DFT results

| formula | symmetry | case | theory | average volume per atom [Å³ per atom] |
|---|---|---|---|---|
| ordered LaMg₂.₅Zn₁.₅ | C2 | - | PBEsol | 24 |
| CdTlSbS | R3m | - | BEEF-vdW | 34 |
| ordered AlAs₀.₄Sb₀.₆ | R3̄m | -1% uniaxial strain along [0001] | PET-OMat-S (machine-learned potential) | 22 |
| BaOsFeO6 | P-31m | - | PBEsol | 14 |
| Pt₂In | P6₃/mmc | +1% biaxial strain in the (0001) plane | r2SCAN | 17 |
| NbPt | P2/m | - | SevenNet-0 (machine-learned potential) | 17 |
| inverse Heusler Ti₂FeGa | F4̄3m | +1.2% uniaxial strain along [111] | PBEsol | 14 |
| BeMg3S2Se2 | R3m | -1.5% biaxial strain in the (10-10) plane | HSE06 | 22 |
| La₃NiAl₃Ge₂ | P6̄2m | - | MACE-MPA-0 (machine-learned potential) | 22 |
| HfZr₃Ni₂Ge₂Si₂ | Cm | at 2.5 GPa | PBEsol | 16 |
| NiMnSb₂O₈ | Cmmm | - | PET-OMat-S (machine-learned potential) | 11 |
| Zr4N5 | I4/m | +0.8% biaxial strain in the (001) plane | r2SCAN | 13 |